Computed values

r²SCAN+rVV10 gives Pbcn AlTaO4(001) on P42/mnm TiO2(101), fit 2 a work of interfacial separation of 2.77 J/m^2, a minimum interfacial distance of 1.88 Å and a dipole-induced potential shift at the interface of 0.791 eV.